First-principles data

- ZnRuSrP (space group P4/nmm), neutral Zn monovacancy, periodic cell with 32 atoms: r2SCAN average outward displacement of the defect's nearest neighbors 0.242 Å, maximum host-atom displacement Δr_max 0.242 Å